First-principles data

Task: estimate the r2SCAN shifted to the HSE06 gap + SOC result for lead fluorochloride (PbClF) (No. 62).
Answer: photon energy at which the direct absorption coefficient reaches 1 μm⁻¹ 4.57 eV, theoretical absorption edge offset above E<sub>g</sub> 0.22 eV, photon energy at which the direct absorption coefficient reaches 10 μm⁻¹ 4.68 eV, α at 589 nm (direct transitions only) 0.00 per μm and ideal solar cell efficiency for a 0.5 μm thick absorber with direct absorption only 0.0 %

Q: What does r²SCAN give for BiAu<sub>4</sub>Mn (No. 123)?
A: The magnetization M is 0.73 μB/atom.

Q: What does r²SCAN give for SbP<sub>2</sub>O<sub>6</sub>F (No. 15)?
A: The E(VB) − E(VB−1) is 0.00 eV.

Task: estimate the r²SCAN result for TmAsSe (Pnma).
Answer: bulk modulus K 84 GPa

Task: estimate the r²SCAN result for CsRb2GdF6 (C2/m).
Answer: main component V<sub>zz</sub> of the EFG tensor at Cs -7.50 ×10²¹ V/m², EFG asymmetry parameter η at the Cs site 0.08, modulus of the cesium nuclear quadrupole coupling e²Qq/h 0.622 MHz, highest nuclear quadrupole resonance frequency of cesium 0.133 MHz, main component V<sub>zz</sub> of the EFG tensor at Rb -3.83 ×10²¹ V/m² and EFG asymmetry parameter η at the Rb site 0.88

Q: What does r²SCAN give for YRb<sub>2</sub>Te<sub>3</sub>O<sub>12</sub> (No. 166)?
A: The N(E<sub>F</sub>) including spin-orbit coupling is 0.33 per eV per atom.

Task: estimate the r²SCAN result for scandium sesquisulfide (Sc<sub>2</sub>S<sub>3</sub>) (No. 2).
Answer: m<sub>e</sub>* at 28° from b 0.63 mₑ and electron effective mass m* along a direction tilted 28° from the reciprocal axis a* 0.87 mₑ

Task: estimate the r²SCAN result for Ga<sub>2</sub>PdRh<sub>2</sub> (No. 127).
Answer: Drude plasma frequency 4.67 eV, √⟨v_F²⟩ 5.58 ×10⁵ m/s, ρ·λ 13.2 ×10⁻¹⁶ Ω m², minimum unscreened plasma frequency 4.30 eV, highest plasma frequency ω<sub>p</sub> in any direction 5.31 eV and figure of merit ρλ along the optimal transport axis 10.1 ×10⁻¹⁶ Ω m²